Calculated properties

Task: estimate the r2SCAN result for an In atom (neighbours O at 2.07, 2.10, 2.12, 2.25 and 2.29 Å; nearest metal Ga at 2.92 Å; 3.22 Å from the defect) at interstitial H (charge 0; as H on metal; nearest metals In at 2.3 Å, Ga at 3.1 Å, In at 3.1 Å, Zn at 3.2 Å and In at 3.2 Å) in low-density amorphous InGaZnO₄ (5.24 g/cm³) (remark: a learned potential made the glass; this form is never the stable one in HSE06).
Answer: s-projected atomic spin population (PAW sphere) -0.001 electrons, α minus β p-electron population in the atom's PAW sphere -0.001 electrons and atomic d spin population ρd within the PAW radius 0.000 electrons